DFT results

| crystal | space group | method | result |
|---|---|---|---|
| Ca2MoO4 | Pbca | r²SCAN+U | per-axis rms displacement of Ca atoms from equilibrium at 298 K 0.084 angstrom; per-axis rms displacement of Mo atoms from equilibrium at 298 K 0.060 angstrom; per-axis rms displacement of O atoms from equilibrium at 298 K 0.086 angstrom |
| MgCN₂ | R3̄m, #166 | r²SCAN | per-axis rms displacement of Mg atoms from equilibrium at 298 K 0.085 angstrom; per-axis rms displacement of C atoms from equilibrium at 298 K 0.079 angstrom; per-axis rms displacement of N atoms from equilibrium at 298 K 0.091 angstrom |
| Ca₂BrClF₂ | P4mm, #99 | r²SCAN+rVV10 | per-axis rms displacement of Ca atoms from equilibrium at 298 K 0.099 angstrom; per-axis rms displacement of Br atoms from equilibrium at 298 K 0.104 angstrom; per-axis rms displacement of Cl atoms from equilibrium at 298 K 0.110 angstrom; per-axis rms displacement of F atoms from equilibrium at 298 K 0.100 angstrom |
| double perovskite Sr₂SmSbO₆ | - | r²SCAN | per-axis rms displacement of Sr atoms from equilibrium at 298 K 0.087 angstrom; per-axis rms displacement of Sm atoms from equilibrium at 298 K 0.064 angstrom; per-axis rms displacement of Sb atoms from equilibrium at 298 K 0.054 angstrom; per-axis rms displacement of O atoms from equilibrium at 298 K 0.092 angstrom |
| Cu3TaSe2S2 | Cmm2 | r²SCAN | per-axis rms displacement of Cu atoms from equilibrium at 298 K 0.121 angstrom; per-axis rms displacement of Ta atoms from equilibrium at 298 K 0.079 angstrom; per-axis rms displacement of Se atoms from equilibrium at 298 K 0.100 angstrom; per-axis rms displacement of S atoms from equilibrium at 298 K 0.100 angstrom |
| BaMg₂Ge₂ | I4/mmm, #139 | r²SCAN | per-axis rms displacement of Ba atoms from equilibrium at 298 K 0.100 angstrom; per-axis rms displacement of Mg atoms from equilibrium at 298 K 0.100 angstrom; per-axis rms displacement of Ge atoms from equilibrium at 298 K 0.094 angstrom |
| Ti₂Ru₃As₂ | R3m, #160 | r²SCAN | per-axis rms displacement of Ti atoms from equilibrium at 298 K 0.062 angstrom; per-axis rms displacement of Ru atoms from equilibrium at 298 K 0.056 angstrom; per-axis rms displacement of As atoms from equilibrium at 298 K 0.064 angstrom |
| BaCaSi | P4/nmm, #129 | r²SCAN | per-axis rms displacement of Ba atoms from equilibrium at 298 K 0.145 angstrom; per-axis rms displacement of Ca atoms from equilibrium at 298 K 0.111 angstrom; per-axis rms displacement of Si atoms from equilibrium at 298 K 0.113 angstrom |
| wurtzite CdSe | P6₃mc, #186 | r²SCAN+rVV10 | per-axis rms displacement of Cd atoms from equilibrium at 298 K 0.150 angstrom; per-axis rms displacement of Se atoms from equilibrium at 298 K 0.131 angstrom |
| L21 Ru₂TiSi | - | r²SCAN | per-axis rms displacement of Ru atoms from equilibrium at 298 K 0.049 angstrom; per-axis rms displacement of Ti atoms from equilibrium at 298 K 0.054 angstrom; per-axis rms displacement of Si atoms from equilibrium at 298 K 0.063 angstrom |
| alpha-rhombohedral B | - | r²SCAN | per-axis rms displacement of B atoms from equilibrium at 298 K 0.057 angstrom |
| LiSrCoF6 | P21/c | r²SCAN+U | per-axis rms displacement of Li atoms from equilibrium at 298 K 0.135 angstrom; per-axis rms displacement of Sr atoms from equilibrium at 298 K 0.095 angstrom; per-axis rms displacement of Co atoms from equilibrium at 298 K 0.090 angstrom; per-axis rms displacement of F atoms from equilibrium at 298 K 0.125 angstrom |
| Nd₃AgSiS₇ | P6₃, #173 | r²SCAN | per-axis rms displacement of Ag atoms from equilibrium at 298 K 0.106 angstrom; per-axis rms displacement of Nd atoms from equilibrium at 298 K 0.085 angstrom; per-axis rms displacement of Si atoms from equilibrium at 298 K 0.081 angstrom; per-axis rms displacement of S atoms from equilibrium at 298 K 0.089 angstrom |
| CsTl₂MnCl₅ | I4/mcm, #140 | r²SCAN+U+rVV10 | per-axis rms displacement of Cs atoms from equilibrium at 298 K 0.161 angstrom; per-axis rms displacement of Tl atoms from equilibrium at 298 K 0.189 angstrom; per-axis rms displacement of Mn atoms from equilibrium at 298 K 0.147 angstrom; per-axis rms displacement of Cl atoms from equilibrium at 298 K 0.168 angstrom |
| 1T-TiTe₂ | P3̄m1, #164 | r²SCAN+rVV10 | per-axis rms displacement of Ti atoms from equilibrium at 298 K 0.097 angstrom; per-axis rms displacement of Te atoms from equilibrium at 298 K 0.087 angstrom |
| Ba(OH)2·H2O | Pmc21 | r²SCAN+rVV10 | per-axis rms displacement of Ba atoms from equilibrium at 298 K 0.106 angstrom; per-axis rms displacement of O atoms from equilibrium at 298 K 0.137 angstrom; per-axis rms displacement of H atoms from equilibrium at 298 K 0.183 angstrom |